Simulation summary

## alpha-quartz SiO2 (P3221), B on Si's site next to a vacancy of O, net spin 0 μB at charge +1 and 1 μB at charge 0, in a metastable form at charge +1
r2SCAN results
remark: one vibration describes it poorly; such values missed their lab check
electron–phonon coupling strength (Huang–Rhys factor) in charge state +1, from the geometry of charge state 0: 55
effective phonon frequency ħΩ for charge state +1 in the +1/0 configuration coordinate diagram: 34 meV
electron–phonon coupling strength (Huang–Rhys factor) in charge state 0, from the geometry of charge state +1: 52
effective phonon frequency ħΩ for charge state 0 in the +1/0 configuration coordinate diagram: 50 meV

## monoclinic HfO2 (P21/c), Ru on Hf's site, net spin 0 μB at charge -2 and 1 μB at charge -3
HISS results
remark: a lower electronic state was found; one charge is never the lowest (negative U); one vibration describes it poorly; from an extrapolated curve; such values missed their lab check
electron–phonon coupling strength (Huang–Rhys factor) in charge state -3, from the geometry of charge state -2: 86